Calculated properties

PBEsol gives Heusler VGaFe2 ((001) in-plane biaxial strain of -1.5%) (remark: without LO-TO splitting) an ω_max(Γ) of 321 cm⁻¹. PBEsol gives La2Mg2Sb2N (space group I4/mmm) (remark: without LO-TO splitting) an ω_max(Γ) of 399 cm⁻¹. r2SCAN predicts that Ca3SrGe4 (space group Cm) (uniaxial [100] strain of -2%) (remark: without LO-TO splitting) has an ω_max(Γ) of 213 cm⁻¹. GAM gives LiCeGe (space group P6_3/mmc) (remark: doubtful; without LO-TO splitting) an ω_max(Γ) of 405 cm⁻¹. r2SCAN predicts that Pb3Ge2Se2Te3 (space group Imm2) (on the lattice of Pb3Sn2Se2Te3) (remark: without LO-TO splitting) has an ω_max(Γ) of 160 cm⁻¹. rVV10 predicts that PbAs2Te4 (space group R-3m) (remark: without LO-TO splitting) has an ω_max(Γ) of 173 cm⁻¹. PBEsol gives Ag3Pt2 (space group Immm) (remark: without LO-TO splitting) an ω_max(Γ) of 181 cm⁻¹. PBEsol gives Sr2HgO3 (space group R-3m) (remark: without LO-TO splitting) an ω_max(Γ) of 668 cm⁻¹.